Mn5PtSn2 in No. 123; r2SCAN; magnetic moment per atom 0.00 μ_B/atom
thallium bismuth selenide in No. 166; HSEsol; magnetic moment per atom 0.00 μ_B/atom
EuAl2C2 in No. 164; PBE; magnetic moment per atom 1.38 μ_B/atom
Eu2H2ICl in P4mm; r2SCAN; magnetic moment per atom 2.33 μ_B/atom
LiBeAlF6 in No. 149; r2SCANh; magnetic moment per atom 0.00 μ_B/atom
K2BeSi5S12 in P1; r2SCAN+rVV10; magnetic moment per atom 0.00 μ_B/atom
CaBe(CO3)2 in P-4; HSE06; magnetic moment per atom 0.00 μ_B/atom
RbLiSiP2 in No. 14; r2SCAN+rVV10; magnetic moment per atom 0.00 μ_B/atom